Computed values

Formula	Space group	Case	Theory	Remark	Result
the gas-phase dissociation As(SMe)3⁺ → As(SMe)2 + SMe⁺ (rearranged)	-	-	ωB97M-V//ωB97X-D3(BJ)	not checked against measurements	D(0 K) 2.19 eV
interstitial C near the interface of SiO2 on the polar faces of 4H-SiC (model 3)	-	0.6 Å into the amorphous SiO2 from interface 2, the C face, (000-1), of 4H-SiC against SiO2, bonded to 1 C + 1 O at charge +2, bonded to 1 C + 1 H + 2 Si at charge -2, Fermi level at the VBM of 4H-SiC, against graphite	HSE06 hybrid DFT	one site in one model; the defect moves or rebonds away from this site; not checked against measurements	formation energy for a defect charge of -2 8.97 eV
amorphous HfAl2O5	-	reaction Hf-O + NH3 → Hf-NH2 + H-O of one molecule with one Hf-O bond, at one 1.95 Å bond picked for a low transition state, with the attacked Hf bonded to 6 O, and the leaving O to 1 Al and 1 Hf at an angle of 161° to the bond	r2SCAN on r2SCAN+rVV10 geometries	not checked against measurements; a learned potential made the glass; other bonds change too; the search is unsure in glasses with a metal; includes a lasting rearrangement of the glass	pre-reaction complex (PRC) formation energy from the free gas molecule and the empty glass host 1.08 eV
amorphous In-Zn-O with In:Zn = 1:1	-	Zn atom (bonded to 4 O; 3.82 Å from the defect) at an O vacancy with one H 2.3 Å away (charge -1; as H on metal; the missing O was bonded to 1 In and 3 Zn; the metals nearest to the vacant site are In at 1.9 Å, Zn at 2.0 Å, Zn at 2.2 Å, Zn at 2.2 Å and In at 3.0 Å)	HSE06 on r2SCAN geometries	such values missed their lab check; a learned potential made the glass; it may ionize in a larger cell; metals trap two of the electrons, and in HSE06 such forms are almost never as stable as charge +1	⁶⁷Zn NMR quadrupolar coupling parameter C_Q -32.3 MHz
Pca2₁ HfO2 with 6.25% Y on cation sites, compensated by vacancies on 1.56% of O sites	-	biaxially strained (0%) (001) film, single Hf30Y2O63 SQS, coherent polarization reversal through the tetragonal structure	DFT-LDA	not checked against measurements; the tetragonal structure is no minimum here, so the path may pass by others	polarisation switching barrier 63.1 meV per formula unit; reaction energy of polarization switching, E_final − E_initial, without dopant rearrangement 16.4 meV per formula unit; ferroelectric polarization P_s along c, half of the total reversal 2P_s 51.7 μC cm⁻²
adsorbate-free Mo(110)	-	surface Mo atom (bonded to 2 H and 10 Mo; level with the adsorbate-free surface's top heavy atom) beside reacted SiH3 (split into SiH (on Mo) and 2 × H (on Mo)), adsorbate coverage of 0.89 per nm²	PBEsol ΔSCF on r2SCAN+rVV10 geometries	its lab check passed, but had no case like this; other products may be lower	Mo 3d5/2 core-level binding energy relative to E_F (calibrated against one experimental peak) 227.80 eV; Mo 3d5/2 core-level shift with respect to the substrate line -0.10 eV
a-InGaZnO4	-	one Kr atom	r2SCAN+rVV10	not checked against measurements; a learned potential made the glass; in some cells a lower path may be missing, or the gas only turns or shifts at the saddle, or one of the path's saddles is unconfirmed, so the barrier may be too low, or the energy may include a settling of the glass	median of E_TS − E_min for diffusion over 5 cells (TS: highest point of the easiest path through the glass, min: lowest-energy site) 2.83 eV; diffusion barrier including zero-point energy, from the lowest-energy site to the top of the easiest path through the glass (median over 5 cells) 2.83 eV
Si3Ge (P-4m2) doped with manganese to 7.5×10²⁰ cm⁻³ (2.08% of the silicon sites)	-	chemically ordered alloy, supercell of neutral dopants, mm2 dopant site with 2 Si and 2 Ge nearest neighbors, lattice constants from undoped r2SCAN, SOC not included	LAK on r2SCAN geometries	not checked against measurements; another form is close in energy, and other methods may prefer it; its carriers are neither clearly free nor bound; the valence band edge is ill-defined	theoretical mean energy of the lowest majority-spin impurity band in the gap above the valence band edge 0.17 eV; theoretical lowest majority-spin in-gap impurity band, lower edge relative to the valence band maximum 0.04 eV; theoretical E_top − E_VBM of the lowest majority-spin in-gap impurity band 0.44 eV; filling of the lowest majority-spin dopant-induced band inside the gap 89 %; Mn weight of the lowest majority-spin impurity band in the band gap 24 %; weight on atoms neighboring Mn of the lowest majority-spin impurity band in the band gap 26 %
zinc-blende SiGe	F-43m	Cu_Si defect, an ordered alloy, charge -1, atom: Si with 4 Ge at 2.37 to 2.41 Å, 3.9 Å from the defect	PBEsol ΔSCF on r2SCAN geometries	such values missed their lab check; the ground state's spin is unsure; one k-point can split like atoms by about 0.3 eV; the frozen core may make Si's shifts 10 to 20% too large; less sure, as charge may have moved towards the hole	ΔBE(Si 2p) vs. defect-free bulk -0.42 eV
diffusion of phosphorus atoms along the Σ9 coincidence-site-lattice symmetric tilt boundary (221)[1-10] in fcc rhodium	-	-	DFT (PBEsol)	the same calculation in r2SCAN missed its lab check; may depend on the cell's width	activation energy in the easiest direction minus the bulk value -1.71 eV; segregation-corrected activation energy difference, Q_gb + E_seg − Q_bulk (easiest direction) -3.35 eV
Ru	P6_3/mmc	unsupported (10-10) film with a thickness of 1.17 nm, made, 10-layer slab, Ru-terminated on both sides with an as-cut outer interlayer spacing of 0.78 Å, ordered F adlayer on the top surface at 8.7 atoms/nm², transport along [1-210] at 300 K	r2SCAN meta-GGA	not checked against measurements; magnetic here, unlike the bulk, perhaps spuriously; functionals differ widely on its moments	ballistic electrical conductance per unit transverse length 18.7 G₀/nm; ballistic conductance per unit cross-sectional area 1.24 ×10¹⁵ S/m²; Sharvin conductance per unit area relative to the bulk value 0.848; fraction of bulk conductivity at the same constant scattering time 0.641; majority-spin fraction of the ballistic conductance 46 %; ballistic conductance ratio G/G_clean (same crystallographic direction) 0.899
α-cristobalite SiO2(101) with a single-silanol density of 4.9 nm⁻²	-	band of the In-O stretch of O bonded to Hf and In (one mode per cell) at the reacting site after the step Hf-O-H* + InMe3 → Hf-O-InMe2* + CH4 (earlier: HfCl4 binds at O-H and loses Cl as HCl, then H2O replaces the grafted group's Cl with OH, releasing HCl (three times)), lateral cell size 1.6 nm²	r2SCAN+rVV10	such values missed their lab check in r2SCAN+rVV10; the product may have lower forms; less sure, as it couples to atoms that were held	harmonic vibrational frequency 454 cm-1
gaseous CMe2	-	name: dimethylcarbon	binary-encounter-Bethe (BEB) theory on G0W0 levels//ωB97X-D3(BJ)	not checked against measurements; a ground state's spin is unsure	⟨σ_ion v⟩ for Maxwellian electrons at kT_e = 2 eV 3.5e-16 m³/s; ⟨σ_ion v⟩ for Maxwellian electrons at kT_e = 3 eV 2.2e-15 m³/s; ⟨σ_ion v⟩ for Maxwellian electrons at kT_e = 5 eV 1.3e-14 m³/s; ⟨σ_ion v⟩ for Maxwellian electrons at kT_e = 10 eV 6.2e-14 m³/s
Ni-Al compound Ni2Al3	P-3m1	N at a vacancy of Ni near Ni on Al's site, on one Al 2d site	PBEsol + defect scattering theory	not checked against measurements; another form has nearly the same energy	orientationally averaged specific residual resistivity (dilute limit) 38.1 μΩ cm per at.%
excess oxygen atom in a-W2N	-	mean over cells, equilibrium with ideal triplet O2 gas at half occupancy of the most stable site	RPBE on rescaled r2SCAN geometries	not checked against measurements; a site's energy may be too low, if the glass itself settled; a cell of the glass isn't fully settled; a most stable site has a host atom moved to another place, and a lower one may have been missed; the glass itself settled at a site, which makes this unsure; a learned potential made the glass	log10 of the gas pressure in bar at 25 °C -85.4; log10 of the gas pressure in bar at 100 °C -66.3; log10 of the gas pressure in bar at 400 °C -32.7
amorphous mixed oxide of indium, gallium and zinc in the atomic proportions 5:1:6	-	In atom (bonded to 5 O at 2.08 to 2.15 Å), quenched, defect-free, sample ID 5	LAK on r2SCAN geometries	such values missed their lab check, which had only other elements; a learned potential made the glass	¹¹⁵In NQCC (C_Q) 243 MHz